First-principles data

We ran r2SCAN+rVV10 on the reaction Si-O + HBr → Si-Br + H-O of one molecule with one Si-O bond in amorphous SiOCN network in which 11% of the atoms are hydrogen (simulation cell Si40O40N18C10H14) (product of attack on Si bonded to 3 O and 1 N at one representative 1.62 Å bond, displacing O bonded to 2 Si at 120° to that bond) (remark: the glass is a bond-switching model; the attacked bond doesn't fully break) and found that its Bader atomic charge Q of the attacked silicon centre is 3.12 e, its AIM charge on the departing oxygen atom is -1.54 e, its atoms-in-molecules (AIM) net charge of the molecule's bromine is -0.66 e and its partial charge (Bader) on the transferred H is 0.68 e.
We ran r2SCAN+rVV10 on the reaction Si-O + HF → Si-F + H-O of one molecule with one Si-O bond in amorphous-phase Na2Si2O5 (in the pre-reactive complex for attack at Si in 4-fold O coordination, at a typical 1.64 Å bond to a leaving O that links 2 Si at an angle of 130°) (remark: a learned potential made the glass; other bonds change too) and found that its Bader atomic charge Q of the attacked silicon centre is 3.24 e, its AIM charge on the departing oxygen atom is -1.64 e, its atoms-in-molecules (AIM) net charge of the molecule's fluorine is -0.82 e and its partial charge (Bader) on the transferred H is 0.69 e.
When the reaction Si-O + NH3 → Si-NH2 + H-O of one molecule with one Si-O bond in amorphous-phase Hf2Si2O5N2 (at one 1.65 Å bond picked as typical, with the attacked Si bonded to 2 O and 2 N, and the leaving O to 1 Si and 2 Hf at angles of 85° and 133° to the bond, in the product) is calculated with r2SCAN+rVV10 (remark: a learned potential made the glass; other bonds change too), the Bader atomic charge Q of the attacked silicon centre is 3.13 e, the AIM charge on the departing oxygen atom is -1.30 e, the atoms-in-molecules (AIM) net charge of the molecule's nitrogen is -1.67 e and the partial charge (Bader) on the transferred H is 0.65 e.
We ran r2SCAN+rVV10 on the reaction Si-O + HBr → Si-Br + H-O of one molecule with one Si-O bond in non-crystalline SiO2 with 1 mol of OH per 6 mol of Si (simulation cell Si36O75H6) (product state for one 1.64 Å Si–O bond chosen for a low-energy transition state, attacked Si bonded to 4 O, leaving O bonded to 2 Si with a bond angle of 125°) (remark: the glass is a bond-switching model) and found that its Bader atomic charge Q of the attacked silicon centre is 3.14 e, its AIM charge on the departing oxygen atom is -1.47 e, its atoms-in-molecules (AIM) net charge of the molecule's bromine is -0.68 e and its partial charge (Bader) on the transferred H is 0.66 e.
We ran r2SCAN+rVV10 on the reaction Si-O + CH3OH → Si-OCH3 + H-O of one molecule with one Si-O bond in amorphous phosphosilicate with a 1:8 phosphorus-to-silicon atom ratio (represented by Si32P4O74) (at one 1.63 Å bond picked for a low transition state and for a low product, with the attacked Si bonded to 4 O, and the leaving O to 2 Si at an angle of 126° to the bond, with the molecule beside it, before it reacts) (remark: the glass is a bond-switching model) and found that its Bader atomic charge Q of the attacked silicon centre is 3.26 e, its AIM charge on the departing oxygen atom is -1.63 e, its atoms-in-molecules (AIM) net charge of the molecule's oxygen is -1.17 e and its partial charge (Bader) on the transferred H is 0.61 e.
When the reaction Si-H + HBr → Si-Br + H2 of one molecule with one Si-H bond in hydrogenated silicon-rich silicon nitride (SRN, a-SiN:H, H atomic fraction 13%) represented by Si52N56H16 (at one 1.48 Å bond picked as typical, with the attacked Si bonded to 1 H, 2 N and 1 Si, and the leaving H to 1 Si, before the molecule comes) is calculated with r2SCAN+rVV10 (remark: the glass is a bond-switching model), the Bader atomic charge Q of the attacked silicon centre is 1.90 e and the AIM charge on the departing hydrogen atom is -0.66 e.
We ran r2SCAN+rVV10 on the reaction Si-N + HCl → Si-Cl + H-N of one molecule with one Si-N bond in amorphous-phase Si2N2O (in the reaction product formed at one typical 1.72 Å bond, where the attacked Si had 4 N ligands and the departing N bound 3 Si at 118° and 128° to that bond) (remark: a learned potential made the glass; other bonds change too; the molecule splits at another bond first; the attacked bond doesn't fully break) and found that its Bader atomic charge Q of the attacked silicon centre is 3.06 e, its AIM charge on the departing nitrogen atom is -2.04 e, its atoms-in-molecules (AIM) net charge of the molecule's chlorine is -0.78 e and its partial charge (Bader) on the transferred H is 0.48 e.
We ran r2SCAN+rVV10 on the reaction Si-O + HBr → Si-Br + H-O of one molecule with one Si-O bond in a-SiOₓ (x = 1.75, Si40O70 model) (at one 1.63 Å bond picked as typical, with the attacked Si bonded to 3 O and 1 Si, and the leaving O to 2 Si at an angle of 147° to the bond, before the molecule comes) (remark: the glass is a bond-switching model) and found that its Bader atomic charge Q of the attacked silicon centre is 2.40 e and its AIM charge on the departing oxygen atom is -1.64 e.
When the reaction Si-O + NH3 → Si-NH2 + H-O of one molecule with one Si-O bond in amorphous SiOₓ with x = 1.5 (modelled as Si44O66) (at one 1.63 Å bond picked for a low product, with the attacked Si bonded to 4 O, and the leaving O to 2 Si at an angle of 153° to the bond, at the transition state) is calculated with r2SCAN+rVV10 (remark: the glass is a bond-switching model), the Bader atomic charge Q of the attacked silicon centre is 3.24 e, the AIM charge on the departing oxygen atom is -1.53 e, the atoms-in-molecules (AIM) net charge of the molecule's nitrogen is -1.50 e and the partial charge (Bader) on the transferred H is 0.55 e.
We ran r2SCAN+rVV10 on the reaction Si-O + NH3 → Si-NH2 + H-O of one molecule with one Si-O bond in amorphous-phase TiSi2O6 (one 1.64 Å Si–O bond chosen for a low transition state, attacked Si bonded to 4 O, leaving O bonded to 1 Si and 1 Ti at 140° to the bond, at the transition state) (remark: a learned potential made the glass) and found that its Bader atomic charge Q of the attacked silicon centre is 3.21 e, its AIM charge on the departing oxygen atom is -1.06 e, its atoms-in-molecules (AIM) net charge of the molecule's nitrogen is -1.47 e and its partial charge (Bader) on the transferred H is 0.52 e.
We ran r2SCAN+rVV10 on the reaction Si-H + H2S → Si-SH + H2 of one molecule with one Si-H bond in hydrogenated a-Si containing 10 atomic percent hydrogen (represented by H12Si108) (at one 1.5 Å bond picked as typical, with the attacked Si bonded to 1 H and 3 Si, and the leaving H to 1 Si, in the product) (remark: a learned potential made the glass) and found that its Bader atomic charge Q of the attacked silicon centre is 0.41 e and its atoms-in-molecules (AIM) net charge of the molecule's sulfur is -0.60 e.
We ran r2SCAN+rVV10 on the reaction Si-O + CH3OH → Si-OCH3 + H-O of one molecule with one Si-O bond in methyl-terminated OSG (SiCOH) with Me/Si ≈ 0.33 (Si30C10O55H30 cell) (in the pre-reactive complex for attack at Si in 4-fold O coordination, at a typical 1.6 Å bond to a leaving O that links 2 Si at an angle of 147°) (remark: the glass is a bond-switching model) and found that its Bader atomic charge Q of the attacked silicon centre is 3.27 e, its AIM charge on the departing oxygen atom is -1.64 e, its atoms-in-molecules (AIM) net charge of the molecule's oxygen is -1.19 e and its partial charge (Bader) on the transferred H is 0.62 e.